Calculated properties

With r²SCAN, we obtain for monoclinic Sn3Se2I2 in C2/m a computed band gap of 0.71 eV.